| Crystal | Space group | Case | Method | Substitution energy E_sub [eV] |
|---|---|---|---|---|
| Cu3AgLa2 | Fmmm | Au at the Ag position, 1/6 substitution | r2SCAN | -1.2 |
| W3Ta5 | P4/mmm | Sc at the Ta position (site 3 of 3), 1/20 substitution | BEEF-vdW | 1.2 |